Simulation summary

Formula	Space group	System	Method	Remark	Result
Cs2Co2O5	P-3c1	transition: Néel	r2SCAN fit to orders	-	molecular-field Néel point (fit to ordered spin states) 2415 K; Weiss temperature θ from a fit to spin-configuration energies -2296 K; magnon band width W_mag (fit to spin configurations) 339 meV; spin-wave velocity (total-energy mapping) 111.0 km/s
Na2TeI6	C2/m	-	r2SCAN+rVV10	-	formation energy per atom -0.7 eV atom⁻¹
U2Ca3O9	C2/c, no. 15	-	r2SCAN+rVV10	-	net magnetization 0.0 μ_B/atom
CoTi3B2	Amm2, no. 38	-	r²SCAN	the magnetic order is undecided	net magnetization 0.0 μ_B/atom